Cd₁₂Hg₂GdLiS₁₆ in #8
functional: HSE
theoretical E_gap: 2.17 eV

TlSe-type In₀.₅Ga₀.₅Te in #140
functional: r2SCAN+rVV10
elastic shear modulus: 17 GPa
Young's modulus (Y): 41 GPa

Ti11B10 in Cmmm
functional: r²SCAN
mean atomic volume: 10.9 Å^3/atom

Sn₂HgGe₁₂As₂ in #164
functional: r2SCAN+rVV10
mass per unit volume: 5.95 g/cc
E_compound − E_competing phases: 33 meV/atom
cohesive energy: 3.67 eV atom⁻¹
density of states at the Fermi energy: 0.10 per eV per atom

Ni7Pd2 in Immm
functional: r²SCAN
E_form: 0.04 eV atom⁻¹

Ba2MgPt2Cu in P-4m2
functional: GGA-PBEsol
mean atomic volume: 24.0 Å^3/atom

Ba₈Sr₇EuO₃₂ in #1
functional: r²SCAN
bulk modulus: 77 GPa

BaLaCuTiO6 in P4/mmm
functional: r2SCANh
theoretical E_gap: 0.83 eV

ordered Ba₀.₅Sr₀.₅SiN₂ in #61
functional: r2SCAN+rVV10
net magnetic moment μ: 0.00 μB per atom

ZrAgCsS₃ in #11
functional: r2SCAN+rVV10
elastic shear modulus: 21 GPa
Young's modulus (Y): 54 GPa

NbAgKCsS₄ in #15
functional: r2SCAN+rVV10
theoretical E_gap: 2.46 eV

CsCuSnSe3 in C2/c
functional: r2SCAN+rVV10
net magnetic moment μ: 0.00 μB per atom

PdNb₂Se₆ in #9
functional: r2SCAN+rVV10
E_form: -0.80 eV atom⁻¹

RhTaTe₂ in #13
functional: r²SCAN
mean atomic volume: 25.6 Å^3/atom

OsMoWB in #36
functional: r²SCAN
mass per unit volume: 15.69 g/cc
E_compound − E_competing phases: 90 meV/atom
cohesive energy: 7.17 eV atom⁻¹
density of states at the Fermi energy: 0.37 per eV per atom

ZnV₂N in #63
functional: GGA-PBEsol
mean atomic volume: 11.0 Å^3/atom

Mo₁₀Nb₄P₇S₁₄ in #173
functional: r2SCAN+rVV10
mass per unit volume: 5.54 g/cc
E_compound − E_competing phases: 30 meV/atom
cohesive energy: 5.39 eV atom⁻¹
density of states at the Fermi energy: 0.22 per eV per atom

Fe2Mo3O12 in P-1, (01-1) surface
functional: r2SCAN+U+rVV10
ionisation energy: 8.75 eV

ZnMo₂N in #194, (101̄1) facet
functional: GGA-PBEsol
work function φ: 4.50 eV

GaAlSe3 in R3m, (0001) surface
functional: r2SCAN+rVV10
remark: may be polar
surface energy σ: 0.24 J/m2

Ta₄SiS₂ in #140, (110) facet
functional: r²SCAN
surface energy σ: 0.50 J/m2

Fe2VAl in P4/mmm
functional: HSE
theoretical smallest direct band-gap energy Eg,dir: 1.21 eV

Cd₃SiO₅ in #160
functional: r²SCAN
mean atomic volume: 13.0 Å^3/atom

AlYN₂ in #62, Va_{N} (q = 0)
functional: r²SCAN
change in net magnetic moment per vacancy: 0.00 μ_B

SnAuPt₄CoCa in #59
functional: r²SCAN
E_form: -0.44 eV atom⁻¹

Li3Mg2TaO6 in C2/m
functional: r²SCAN
net magnetic moment μ: 0.00 μB per atom

Sc5AsS6 in P1, (12-1) surface
functional: r²SCAN
surface energy σ: 0.61 J/m2

DyI₃O₉ in #14
functional: r²SCAN
remark: 4f moments left out
net magnetic moment μ: 0.00 μB per atom

V₃RbO₈ in #11
functional: r2SCAN+rVV10
net magnetic moment μ: 0.00 μB per atom

GeIr2O6 in P-421m
functional: r²SCAN
mean atomic volume: 10.2 Å^3/atom

CaTe2O5 in P21/c, (011) surface
functional: r²SCAN
surface energy σ: 0.41 J/m2

Ag₂GeTeS₂ in #44, (100) facet
functional: r2SCAN+rVV10
surface energy σ: 0.41 J/m2